Calculated properties

YMgInGe2 (P3m1); r²SCAN; volume-normalized absorption cross section of a small nanosphere in water (400–700 nm) 9.6 μm²/μm³; volume-normalized absorption cross section of a small nanosphere in water (700–1350 nm) 2.8 μm²/μm³
Ca2IrPd3Ga4 (P-4m2); r²SCAN; volume-normalized absorption cross section of a small nanosphere in water (400–700 nm) 26 μm²/μm³; volume-normalized absorption cross section of a small nanosphere in water (700–1350 nm) 4.5 μm²/μm³
monoclinic Au2AlSn (P21/m, No. 11); r²SCAN; volume-normalized absorption cross section of a small nanosphere in water (400–700 nm) 10 μm²/μm³; volume-normalized absorption cross section of a small nanosphere in water (700–1350 nm) 2.5 μm²/μm³
tetragonal FeNi2Ga3 (P4/mmm, No. 123); r²SCAN; volume-normalized absorption cross section of a small nanosphere in water (400–700 nm) 18 μm²/μm³; volume-normalized absorption cross section of a small nanosphere in water (700–1350 nm) 5.8 μm²/μm³
tetragonal Y2Cu3ZnGa4 (P-4m2, No. 115); r²SCAN; volume-normalized absorption cross section of a small nanosphere in water (400–700 nm) 22 μm²/μm³; volume-normalized absorption cross section of a small nanosphere in water (700–1350 nm) 5.1 μm²/μm³
tetragonal La2RuRh3Sb4 (P-4m2, No. 115); r²SCAN; volume-normalized absorption cross section of a small nanosphere in water (400–700 nm) 18 μm²/μm³; volume-normalized absorption cross section of a small nanosphere in water (700–1350 nm) 6.6 μm²/μm³
Sr2Au6Ga (Fm-3m); r²SCAN; volume-normalized absorption cross section of a small nanosphere in water (400–700 nm) 22 μm²/μm³; volume-normalized absorption cross section of a small nanosphere in water (700–1350 nm) 5.2 μm²/μm³
rhombohedral Ca2MgPt3 (R-3m, No. 166); r²SCAN; volume-normalized absorption cross section of a small nanosphere in water (400–700 nm) 20 μm²/μm³; volume-normalized absorption cross section of a small nanosphere in water (700–1350 nm) 6.0 μm²/μm³